r²SCAN on HSE06 geometries predicts that Zn(Si) in 3C-SiC in F-43m (3C polytype, charge -1, spin 1/2, about C3v symmetry, nucleus: Si with 4 C at 1.84 to 1.90 Å, 4.93 Å from the atom with the most spin, mean of 3 alike) (remark: the isotropic part lacks core polarization) has a Fermi-contact hyperfine coupling a for silicon-29 of -3.16 MHz and a ²⁹Si dipolar hyperfine coupling T (A∥ = a_iso + 2T) of -1.47 MHz.
DFT-HSE06 gives the Pt(Si)-Sb(Si) associate in diamond cubic Si (charge 0, spin 1/2, about Cs symmetry, nucleus: Si with 4 Si at 2.35 to 2.36 Å, 5.91 Å from the atom with the most spin, mean of 2 alike) (remark: the isotropic part lacks core polarization) a Fermi-contact hyperfine coupling a for silicon-29 of -25.1 MHz and a ²⁹Si dipolar hyperfine coupling T (A∥ = a_iso + 2T) of -3.79 MHz.